DFT results

* rhombohedral ordered In$_{0.75}$Al$_{0.25}$P (R3m): PET-MAD-S 1.6 (machine-learned potential) formation energy -0.44 eV per atom
* tetragonal CaLa$_{2}$GeO (P4/mmm): optB88-vdW (remark: doubtful: it includes the strain energy of another functional's geometry) formation energy -1.54 eV per atom
* monoclinic MoRh (P2$_{1}$/m): optB86b-vdW formation energy -0.21 eV per atom
* monoclinic Sr$_{2}$Sb$_{2}$O$_{5}$ (C2/m): hybrid DFT (HSE06) formation energy -1.88 eV per atom
* trigonal AuNiSb$_{2}$ (P$\bar{3}$m1): DFT (r2SCAN) formation energy -0.13 eV per atom
* tetragonal Pb$_{6}$CdSe$_{7}$ (I4/mmm): WC (remark: doubtful: it includes the strain energy of another functional's geometry) formation energy -0.51 eV per atom
* triclinic AgInP$_{2}$Se$_{5}$S (P1): SevenNet-0+D3(BJ) (machine-learned potential) formation energy -0.26 eV per atom
* Ta3As (Pm-3n): BEEF-vdW formation energy -0.12 eV per atom
* Sr2ZrPbO6 (P21/c): DFT (LDA) (remark: doubtful: it includes the strain energy of another functional's geometry) formation energy -2.93 eV per atom
* ZnN6 (C2): DFT (PBEsol) (remark: doubtful: two programs disagree under PBEsol) formation energy 0.32 eV per atom; vs measured: ZnN6 (phase not stated): formation enthalpy = 52 kcal/mol (298.15 K)
* tetragonal InGa$_{3}$P$_{2}$Bi$_{2}$ (P$\bar{4}$m2): DFT (r2SCAN) formation energy -0.13 eV per atom
* cubic BaSi$_{2}$: DFT (r2SCAN) formation energy -0.43 eV per atom; vs measured: BaSi2 (Pnma): formation enthalpy = -36.6 kcal/mol (298 K)
* hexagonal LaCu$_{3}$Al$_{2}$ (P6/mmm): DFT (LDA) formation energy -0.31 eV per atom
* triclinic TaV$_{2}$Ru$_{3}$Co$_{3}$Pt$_{3}$ (P$\bar{1}$): PET-OMat-S (machine-learned potential) formation energy -0.33 eV per atom
* tetragonal BaLaIn$_{2}$ (P4/mmm): hybrid DFT (HSE06) formation energy -0.54 eV per atom
* tetragonal LaZn$_{2}$P$_{2}$ (I4/mmm): DFT (r2SCAN) formation energy -0.76 eV per atom
* rhombohedral RbCd$_{2}$BO$_{3}$Cl$_{2}$ (R32): r²SCAN+D4 formation energy -1.88 eV per atom
* tetragonal Sc$_{4}$IrPd$_{3}$ (P4/mmm): vdW-DF3-opt1 formation energy -0.98 eV per atom
* rhombohedral ordered Si$_{0.3}$Ge$_{0.7}$ (R3m): hybrid DFT (HSE06) formation energy 0.02 eV per atom
* NaN3 (R-3m): PET-OMAD-S (machine-learned potential) formation energy -0.20 eV per atom; vs measured: formation enthalpy = 21.3 kJ/mol, or 0.0552 eV/atom (298 K)
* orthorhombic ScGaB$_{2}$N$_{4}$ (Cmmm): RPA@r²SCAN formation energy 0.34 eV per atom
* monoclinic TiNbTa$_{4}$C$_{6}$ (C2/m): DFT (LDA) (remark: doubtful: it includes the strain energy of another functional's geometry) formation energy -0.76 eV per atom
* rhombohedral HfTiSnS6 (R3): vdW-DF3-opt1 formation energy -1.19 eV per atom
* tetragonal HfNbIn (I4mm): rev-vdW-DF2 (remark: doubtful: it includes the strain energy of another functional's geometry) formation energy -0.02 eV per atom
* VRuF6 (R-3): MS-B86bl (remark: doubtful: it includes the strain energy of another functional's geometry) formation energy -2.13 eV per atom
* hexagonal Nb$_{2}$Si (P6$_{3}$/mmc): hybrid DFT (HSE06) (remark: doubtful: it includes the strain energy of another functional's geometry) formation energy -0.42 eV per atom
* tetragonal Li2TlAsSe4 (I-42m): optB86b-vdW (remark: doubtful: it includes the strain energy of another functional's geometry) formation energy -0.56 eV per atom
* trigonal Sc$_{2}$AlGaW$_{2}$O$_{12}$ (P$\bar{3}$): DFT (LDA) (remark: doubtful: it includes the strain energy of another functional's geometry) formation energy -2.90 eV per atom
* monoclinic Cd$_{4}$Hg$_{2}$Se$_{2}$TeS$_{3}$ (C2): SevenNet-0 (machine-learned potential) formation energy -0.44 eV per atom
* CaYPd2 (P4/mmm): DFT (PBEsol) formation energy -0.77 eV per atom
* monoclinic BaLaI$_{5}$ (C2/c): hybrid DFT (HSE06) formation energy -1.92 eV per atom
* monoclinic RbAuSeO$_{2}$ (C2/c): MACE-MPA-0 (machine-learned potential) (remark: doubtful: it relaxed to a cell whose proportions differ from the given one's by over 8%) formation energy -0.79 eV per atom